At the G0W0@ωB97X-D3(BJ)//ωB97X-D3(BJ) level, gaseous C(OH) (name: hydroxocarbon) (remark: not checked against measurements) shows an ionization energy of occupied level 7, counted from the highest, degenerate levels grouped of 22.5 eV, an ionization energy of occupied level 8, counted from the highest, degenerate levels grouped of 23.0 eV and an ionization energy of occupied level 9, counted from the highest, degenerate levels grouped of 35.2 eV.
According to rev-vdW-DF2//r2SCAN+rVV10, the reaction SnCl2(g) → SnCl2* (addition to dangling bonds; the Sn atom bridges the two sites) at the two atoms of one dimer (bare Ge and bare Ge) on otherwise H-passivated Ge(001)-2×1 surface (periodic surface cell, 2.56 nm²) (remark: r2SCAN+rVV10 missed its lab check on barriers; a barrierless path may exist; a lower path may exist) has an activation barrier from the adsorbed state of 0.82 eV, a transition state energy with respect to the isolated reactants of -0.72 eV and a reverse activation barrier Ea(rev) of 0.11 eV.